{"compound": "orthorhombic Sc3GaO", "space_group": "Cmcm", "method": "DFT (LDA)", "density of states N(E) averaged over approximately E_F ± 0.4 eV [states/eV per atom]": 0.721}
{"compound": "tetragonal Y2PtCu4Ga3", "space_group": "P-4m2", "system": "Pt_Ga⁰ (5-fold site), 30-atom cell, from the pure elements", "method": "DFT-HSE06", "remark": "doubtful: it includes the strain energy of another functional's geometry", "E_f [eV]": -0.36}